DFT results

HSE06 on r2SCAN geometries gives an O atom (bonded to 2 In and 1 Ga; 3.81 Å from the defect) at an O vacancy holding one H (charge -1; as H on metal; the missing O was bonded to 1 In, 1 Ga and 1 Zn; nearest metals In at 1.5 Å, Ga at 1.7 Å, Zn at 1.9 Å, Zn at 3.4 Å and Zn at 3.4 Å) in InGaZnO₄ in a low-density amorphous state at 5.24 g/cm³ (remark: such values missed their lab check; a learned potential made the glass; metals trap two of the electrons, and in HSE06 such forms are almost never as stable as charge +1) a quadrupole coupling C_Q of ¹⁷O of 5.67 MHz.